Computed values

PBEsol predicts that the band of the Hf-O stretch of OH bonded to Hf (mixed with the bend of OH bonded to Hf; the 3rd highest in wavenumber of 3 such; 2 modes per cell) at the reacting site before the step Hf-O-H* + TiCl4 → Hf-O-TiCl3* + HCl (earlier: HfCl4 binds at O-H and loses Cl as HCl, then H2O replaces the grafted group's Cl with OH, releasing HCl (three times)) on α-cristobalite SiO2(101) with 4.9 single silanols per nm² (1.6 nm² cell) has a mean length of the stretching bonds of 2.028 Å.
rev-vdW-DF2 predicts that the band of the symmetric C-H stretch of CH3 bonded to Si (3 modes per cell) at the reacting site after the step N-H* + SiMe3(NMe2) → N-SiMe3* + HNMe2 on amorphous Si3N4 with 4.3 NH2 and 4.3 NH per nm² (1.2 nm² cell) (remark: one small patch, and a learned potential made the glass; the product may have lower forms) has a mean length of the stretching bonds of 1.104 Å.